Task: estimate the TASK on r2SCAN geometries result for InSb (F-43m) with Mg on 1.56% of the In sites (2.3×10²⁰ cm⁻³) (periodic array of neutral dopants, at the undoped r2SCAN+rVV10 lattice, no spin-orbit coupling) (remark: not checked against measurements).
Answer: hole–dopant scattering potential (rms matrix element × cell volume) for states 0.42 Å⁻¹ apart and 0.18 eV from the band edge 25 eV Å³

Q: What does r2SCAN give for Be on C's site next to interstitial H in C (space group Fd-3m) (charge 0, Cs symmetry, atom: the defect's Be, with 1 H and 4 C as neighbours) (remark: may depend on the cell's size and k-points)?
A: The ωE (stiffest axis, all other atoms clamped) is 1088 1/cm, the second-highest vibrational wavenumber from the single-atom partial Hessian (all other atoms frozen) is 961 1/cm and the Einstein-oscillator wavenumber ν̃_E for one atom vibrating along its axis of smallest force constant in an otherwise rigid lattice is 527 1/cm.

Q: What does r2SCAN+rVV10 give for the reaction Zr-O + HCl → Zr-Cl + H-O of one molecule with one Zr-O bond in non-crystalline Zr2Al2O7 (one Zr–O bond (2.06 Å, chosen for a low saddle-point energy), Zr under attack 7-fold coordinated by O, leaving O shared by 1 Al and 2 Zr at 101° and 137° to the bond) (remark: a learned potential made the glass; other bonds change too; the molecule falls apart with no barrier; the attacked bond doesn't fully break)?
A: The ZPE correction to ΔE_rxn (relative to the separated gas molecule and glass) is 0.17 eV.

Q: What does HSE06 on r2SCAN geometries give for an O atom (bonded to 4 In; 3.27 Å from the defect) at two interstitial H from a split H2 (charge 0; as one H on metal and a hydroxyl; the metals nearest to either H are In at 1.8 Å, Ga at 2.6 Å, In at 2.7 Å, In at 2.7 Å and In at 2.8 Å) in amorphous In-Ga mixed oxide with a molar In-to-Ga ratio of 2:1 (remark: such values missed their lab check; a learned potential made the glass)?
A: The ¹⁷O QCC (C_Q) is 3.26 MHz.